compound, symmetry, system, method, result
F₆Ga₂Si, Fm3̄m, -, the Bethe-Salpeter equation (on r2SCAN's bands), S1 exciton binding energy (BSE) 0.844 eV; first bright exciton energy above S1 0.000 meV; total oscillator strength density of the lowest-lying bright exciton 13.49 per nm³; lowest bright exciton oscillator strength for optimally polarised light 13.5 per nm³; energy of the lowest singlet exciton relative to the lowest triplet 1541.7 meV
BaI2, R3m, gap: HSE06, the Bethe-Salpeter equation (on r2SCAN's bands), S1 exciton binding energy (BSE) 1.173 eV; first bright exciton energy above S1 496 meV; total oscillator strength density of the lowest-lying bright exciton 0.95 per nm³; lowest bright exciton oscillator strength for optimally polarised light 2.9 per nm³; energy of the lowest singlet exciton relative to the lowest triplet 107.1 meV
Cl₄GaLi, P2₁/c, -, the Bethe-Salpeter equation (on r2SCAN's bands), S1 exciton binding energy (BSE) 1.654 eV; first bright exciton energy above S1 150 meV; splitting between the lowest singlet and the first non-dark singlet 13 meV; total oscillator strength density of the lowest-lying bright exciton 0.14 per nm³; lowest bright exciton oscillator strength for optimally polarised light 0.4 per nm³; energy of the lowest singlet exciton relative to the lowest triplet 369.8 meV
LiO₄Rb₂V, Cc, gap: HSE06, the Bethe-Salpeter equation (on r2SCAN's bands), S1 exciton binding energy (BSE) 2.749 eV; first bright exciton energy above S1 356 meV; splitting between the lowest singlet and the first non-dark singlet 356 meV; total oscillator strength density of the lowest-lying bright exciton 0.17 per nm³; lowest bright exciton oscillator strength for optimally polarised light 0.5 per nm³; energy of the lowest singlet exciton relative to the lowest triplet 326.7 meV
SnGeF4, P2/c, -, the Bethe-Salpeter equation (on r2SCAN's bands), S1 exciton binding energy (BSE) 0.795 eV; first bright exciton energy above S1 0.000 meV; splitting between the lowest singlet and the first non-dark singlet 0.000 meV; total oscillator strength density of the lowest-lying bright exciton 2.90 per nm³; lowest bright exciton oscillator strength for optimally polarised light 8.7 per nm³; energy of the lowest singlet exciton relative to the lowest triplet 942.1 meV
ClNO, Pnma, -, the Bethe-Salpeter equation (on r2SCAN's bands), S1 exciton binding energy (BSE) 2.228 eV; first bright exciton energy above S1 27 meV; total oscillator strength density of the lowest-lying bright exciton 0.19 per nm³; lowest bright exciton oscillator strength for optimally polarised light 0.6 per nm³; singlet-triplet splitting of the lowest excitons 480.9 meV
AcBa₂O₆Sb, R3̄, -, the Bethe-Salpeter equation (on r2SCAN's bands), S1 exciton binding energy (BSE) 0.689 eV; first bright exciton energy above S1 448 meV; total oscillator strength density of the lowest-lying bright exciton 4.44 per nm³; lowest bright exciton oscillator strength for optimally polarised light 6.7 per nm³; energy of the lowest singlet exciton relative to the lowest triplet 237.1 meV
Br₂Sn, Pnma, -, the Bethe-Salpeter equation (on r2SCAN's bands), S1 exciton binding energy (BSE) 0.346 eV; first bright exciton energy above S1 65 meV; total oscillator strength density of the lowest-lying bright exciton 0.93 per nm³; energy of the lowest singlet exciton relative to the lowest triplet 215.0 meV
F₇NNb₂, Ima2, -, the Bethe-Salpeter equation (on r2SCAN's bands), S1 exciton binding energy (BSE) 1.251 eV; first bright exciton energy above S1 140 meV; splitting between the lowest singlet and the first non-dark singlet 140 meV; total oscillator strength density of the lowest-lying bright exciton 1.10 per nm³; lowest bright exciton oscillator strength for optimally polarised light 3.3 per nm³; energy of the lowest singlet exciton relative to the lowest triplet 77.0 meV
BrPS, Ama2, -, the Bethe-Salpeter equation (on r2SCAN's bands), S1 exciton binding energy (BSE) 0.430 eV; first bright exciton energy above S1 0.000 meV; total oscillator strength density of the lowest-lying bright exciton 0.79 per nm³; lowest bright exciton oscillator strength for optimally polarised light 2.4 per nm³; energy of the lowest singlet exciton relative to the lowest triplet 296.3 meV
F₄MgSn, P1̄, -, the Bethe-Salpeter equation (on r2SCAN's bands), S1 exciton binding energy (BSE) 1.163 eV; first bright exciton energy above S1 0.000 meV; total oscillator strength density of the lowest-lying bright exciton 5.42 per nm³; lowest bright exciton oscillator strength for optimally polarised light 16.3 per nm³; energy of the lowest singlet exciton relative to the lowest triplet 838.1 meV
CsCl·3H2O, P-6, gap: G0W0, the Bethe-Salpeter equation (on r2SCAN's bands), S1 exciton binding energy (BSE) 1.998 eV; first bright exciton energy above S1 0.000 meV; splitting between the lowest singlet and the first non-dark singlet 0.000 meV; total oscillator strength density of the lowest-lying bright exciton 0.22 per nm³; lowest bright exciton oscillator strength for optimally polarised light 0.3 per nm³; energy of the lowest singlet exciton relative to the lowest triplet 447.4 meV
BrClPd, P3m1, -, the Bethe-Salpeter equation (on r2SCAN's bands), S1 exciton binding energy (BSE) 0.546 eV; energy of the lowest singlet exciton relative to the lowest triplet 301.4 meV
H₄NS₂Sb, C2/c, -, the Bethe-Salpeter equation (on r2SCAN's bands), S1 exciton binding energy (BSE) 0.370 eV; splitting between the lowest singlet and the first non-dark singlet 150 meV; energy of the lowest singlet exciton relative to the lowest triplet 158.3 meV
AlGaO₃, R3̄, -, the Bethe-Salpeter equation (on r2SCAN's bands), S1 exciton binding energy (BSE) 0.378 eV; first bright exciton energy above S1 0.000 meV; total oscillator strength density of the lowest-lying bright exciton 1.02 per nm³; lowest bright exciton oscillator strength for optimally polarised light 3.1 per nm³; energy of the lowest singlet exciton relative to the lowest triplet 58.4 meV
BaO₆SbSrY, F4̄3m, -, the Bethe-Salpeter equation (on r2SCAN's bands), S1 exciton binding energy (BSE) 0.450 eV; energy of the lowest singlet exciton relative to the lowest triplet 208.4 meV